Simulation summary

* Ru4Co5 (space group I4/mmm): GGA-PBEsol volume 11.5 Å³ per atom